We ran PW91 on CoPd [P4/mmm, no. 123] (remark: doubtful: it includes the strain energy of another functional's geometry) and found that its energy of mixing from Pd and Co in the Fm-3m structure is 55.95 meV/atom.